At the GGA-PBEsol level, Zn3Mo2O9 (P21/m) shows a magnetic moment of 0.00 μB per atom.
At the r2SCAN+rVV10 level, Ru2FeSi (Fm-3m) shows a largest local moment of 3.21 Bohr magnetons, a magnetization of 0.95 T, a magnitude of the spin polarization at the Fermi level of 81 % and an energy change from FM to the most stable non-FM ordering of 106 meV per magnetic atom. In experiments on Ru2FeSi (Fm-3m), the ordered moment is 3.7 μB (Heusler, L21/B2, for Fe, 4.2 K).
According to r²SCAN, B19 TiPd (Pmma, #51) has an enthalpy of formation of -0.55 eV atom⁻¹.
At the r²SCAN level, HfAl7 (Fm-3m, #225) shows a calculated E_gap of 0.00 eV.